With LDA, we obtain for Hg substituting for In in NaInSe2 (R-3m) (1 in 7) (remark: doubtful: the moment doesn't fit the electron count, so bands are partly filled on this k-mesh) a cell spin magnetic moment of 0.631 Bohr magnetons and a max. atomic spin moment m_s of 0.070 Bohr magnetons. With PBEsol, we obtain for a neutral P vacancy (site 3 of 5) in Ba2P7Br (P21/m) (40-atom cell) a cell spin magnetic moment of 1 Bohr magnetons and a max. atomic spin moment m_s of 0.088 Bohr magnetons. Calculations on Li substituting for Se (site 1 of 2) in γ-InSe (R3m) (1 in 14) with DD-PBE0 yield a cell spin magnetic moment of 1 Bohr magnetons and a max. atomic spin moment m_s of 0.075 Bohr magnetons. Calculations on a neutral Ti-site vacancy (V_Ti) in Zr₂TiS₆ (P3̄m1, trigonal) (36-atom cell) with r²SCAN+D3(BJ) (remark: doubtful: the moment doesn't fit the electron count, so bands are partly filled on this k-mesh) yield a cell spin magnetic moment of 0.667 Bohr magnetons and a max. atomic spin moment m_s of 0.127 Bohr magnetons.